Simulation summary

GaAl2BN4 [P-6m2], at 1 GPa
functional: PBE+D3(BJ)
volume change: -2.927 %

scandium niobate [P-4m2], at p = 5 GPa
functional: GGA-PBE
volume change: -2.876 %

GeBiSbS$_{4}$ [I-4m2], at p = 6 GPa
functional: GGA-PBEsol
volume change: -7.624 %

ScInN$_{2}$ [R-3m], at p = 2 GPa
functional: GGA-PBE
volume change: -1.085 %

Cs$_{2}$LiInI$_{6}$ [P4/mmm], at p = 1 GPa
functional: GGA-PBEsol
volume change: -5.659 %

HfZrN$_{2}$ [P3m1], at p = 12 GPa
functional: GGA-PBEsol
volume change: -3.932 %

ZrSi$_{3}$C$_{2}$Ge$_{2}$ [R3m], at p = 12 GPa
functional: GGA-PBEsol
volume change: -8.078 %

PtSnWSe$_{6}$ [P3m1], at p = 2 GPa
functional: rev-vdW-DF2
volume change: -4.788 %

scandium tantalate [P-4m2], at p = 4.5 GPa
functional: GGA-PBEsol
volume change: -2.159 %

Y2CdSe4 [P3m1], at 0.5 GPa
functional: GGA-PBEsol
volume change: -1.117 %

HfZr [P-6m2], at p = 6 GPa
functional: GGA-PBEsol
volume change: -5.049 %

Pb$_{2}$ScBiO$_{6}$ [P4/mmm], at p = 1.5 GPa
functional: GGA-PBE
volume change: -1.199 %

Sr$_{2}$TiSnO$_{6}$ [P4/mmm], at p = 2.5 GPa
functional: GGA-PBEsol
volume change: -1.409 %

Li$_{2}$CuAlAs$_{2}$ [R3m], at p = 5 GPa
functional: GGA-PBEsol
volume change: -6.636 %

dibarium nitride [R-3m], at p = 2 GPa
functional: GGA-PBE
volume change: -8.681 %

VFeNiSi [I-4m2], at p = 4 GPa
functional: GGA-PBE
volume change: -1.835 %

Pb$_{6}$SnS$_{7}$ [R-3m], at p = 3 GPa
functional: GGA-PBE
volume change: -4.970 %

CaOsO$_{2}$Se [P4/mmm], at p = 3 GPa
functional: GGA-PBE
volume change: -2.893 %

Ta$_{2}$NbW$_{2}$C$_{5}$ [R-3m], at p = 10 GPa
functional: GGA-PBEsol
volume change: -2.615 %

W$_{2}$MoReS$_{8}$ [P3m1], at p = 4 GPa
functional: PBE+D3(BJ)
volume change: -5.771 %

Ga$_{7}$Te$_{10}$ [R32], at p = 8 GPa
functional: r2SCAN meta-GGA
volume change: -17.99 %

In$_{2}$GaAlS$_{6}$ [P-6m2], at p = 3 GPa
functional: GGA-PBEsol
volume change: -3.227 %

RePt$_{9}$ [P-6m2], at p = 3 GPa
functional: DFT-LDA
volume change: -0.963 %

VNbC$_{2}$ [P-6m2], at p = 15 GPa
functional: GGA-PBE
volume change: -4.979 %